DFT results

Calculations on Ni3Pt in Pm-3m (on the lattice of Ni3Fe) with DFT (PBEsol) yield a mean NN distance of 2.467 Å and a mean distance d_avg of the 12 nearest atoms from the Pt site of 2.467 Å.
Calculations on Cd3ZnS3Se in P3m1 with Stillinger-Weber (force field) yield a polycrystalline shear modulus in the Voigt-Reuss-Hill approximation of 39.90 GPa, a VRH Young's modulus of 99.27 GPa, an elastic stiffness constant C11 of 120.3 GPa, an elastic stiffness constant C12 of 38.41 GPa, an elastic stiffness constant C13 of 34.70 GPa and an elastic stiffness constant C33 of 125.6 GPa.
With PET-OMAD-S (machine-learned potential), we obtain for Zn4Se3Te in Cm (+1% uniaxial strain along [010]) a volume per atom of 23.8 A^3/atom.
Calculations on CsLiTa2O6 in Fm-3m with DFT (PBEsol) yield a volume per atom of 13.0 A^3/atom.
Calculations on BaMnGe2 in I4/mmm with DFT (PBEsol) yield a heat of formation of -0.23 eV/atom.
With DFT (PBEsol), we obtain for ZrTi2PdSi4 in Pm (+1.5% biaxial strain in the (010) plane, other dimensions held) an electronic DOS in a window of about ±0.2 eV centered on the Fermi energy of 0.664 states/eV per atom, a strain energy E_s of 6.729 meV/atom and a mean in-plane stress σ_∥ (positive = tensile) of 4.524 GPa.
With DFT (PBE), we obtain for TaVSe5 in I4mm an electronic DOS in a window of about ±0.2 eV centered on the Fermi energy of 0.631 states/eV per atom, an electron spin polarization in an energy window around E_F of 12.00 % and a largest on-site spin moment of 0.424 μB.
Calculations on WRuIr2O8 in Cmmm (+1% biaxial strain in the (010) plane) with DFT-LDA yield an electronic DOS in a window of about ±0.4 eV centered on the Fermi energy of 0.442 states/eV per atom.
With rSCAN, we obtain for InGa3N4 in P3m1 (remark: doubtful: it includes the strain energy of another functional's geometry) a heat of formation of -0.43 eV/atom.
Calculations on InGaAl2N4 in P-6m2 (at 4 GPa) with DFT-LDA yield a calculated bandgap of 1.41 eV.
Calculations on Sn2Cd6Se5Te3 in Pm with rVV10 yield a mean distance d_avg of the 3 nearest atoms from the Cd site of 2.928 Å.
With DFT (PBEsol), we obtain for AlB4N5 in R3m (+1% biaxial strain in the (10-10) plane) a directionally averaged hole effective mass (harmonic mean) of 0.946 m_0, a strain energy E_s of 3.245 meV/atom and a mean in-plane stress σ_∥ (positive = tensile) of 7.926 GPa.
Calculations on TiN with DFT (PBEsol) yield a cell parameter a of 4.206 Å, a density ρ of 5.523 g/cm³, a mean NN distance of 2.103 Å, a shortest Ti nearest-neighbour distance of 2.103 Å and a maximum first-shell Ti–neighbour separation r_max of 2.103 Å. Experimentally, TiN (Fm-3m) has a = 4.23 Å and a density of 5.43 g/cm³ (face-centred cubic).
With DFT (PBE), we obtain for In3Ga4As3Sb4 in R3m (-1.5% uniaxial strain along [0001]) a cell parameter a of 4.401 Å, a unit-cell parameter c of 74.19 Å, a density ρ of 5.343 g/cm³, a mean NN distance of 2.620 Å, a shortest Ga nearest-neighbour distance of 2.475 Å and a maximum first-shell Ga–neighbour separation r_max of 2.687 Å.
With DFT-LDA, we obtain for ZrWO5 in I4mm (at 6 GPa) a calculated minimum direct band gap of 1.322 eV.
With DFT (PBE), we obtain for Co2InSb in P21 (at 4 GPa) a cell parameter a of 4.964 Å, a unit cell dimension b of 4.951 Å, a unit-cell parameter c of 5.011 Å, a density ρ of 9.573 g/cm³, a mean NN distance of 2.539 Å and a d_avg (Co site to first-shell neighbours) of 2.790 Å.
Calculations on CoPtCu4 in R-3m with MACE-MPA-0 (machine-learned potential) yield a lowest optical phonon frequency at Γ (imaginary shown as negative) of 42.48 cm^-1.
Calculations on LiMg14SbO16 in P4/mmm with DFT (PBEsol) yield a volume per atom of 9.8 A^3/atom.
Calculations on LiInHf2O6 in R3 (-1% uniaxial strain along [0001]) with DFT (PBEsol) yield a mean ε_trans of 0.182 %.
Calculations on Hf2Ti3NbN6 in C2/m with PET-MAD-S 1.6 (machine-learned potential) yield a bulk modulus K of 241 GPa.
With PBE+D3(BJ), we obtain for K6ZnTe4 in P63mc a directionally averaged hole effective mass (harmonic mean) of 0.774 m_0.
With DFT (PBEsol), we obtain for TiTaSi2 in P-6m2 (-3.6% biaxial strain in the (010) plane, other dimensions held) an electronic DOS in a window of about ±0.2 eV centered on the Fermi energy of 0.462 states/eV per atom and a mean Fermi speed of 5.944 10⁵ m/s.
Calculations on HfC in P63mc (-1.5% biaxial strain in the (0001) plane, other dimensions held) with DFT (PBE) (remark: doubtful) yield a total (electronic + ionic) dielectric constant of 20.7.
With PET-OMat-S (machine-learned potential), we obtain for Zn2SSe in P3m1 (P3m1 order with 38% unlike pairs) an energy relative to the ordered P63mc structure of -0.042 meV/atom.